Computed values

Formula & Symmetry & Method & Absorption of a small sphere in water (400 to 700 nm) [μm²/μm³] & Absorption of a small sphere in water (700 to 1350 nm) [μm²/μm³] \\
\hline
hexagonal Zr$_{5}$GaSn$_{3}$ & P6$_{3}$/mcm & DFT (r2SCAN) & 14 & 5.3 \\
tetragonal SrYPd$_{2}$ & P4/mmm & DFT (r2SCAN) & 31 & 7.0 \\
tetragonal CrRh$_{5}$Ir$_{2}$ & I4/mmm & DFT (r2SCAN) & 7.3 & 1.9 \\
Sc4FeAu3 & P4/mmm & DFT (r2SCAN) & 25 & 7.6 \\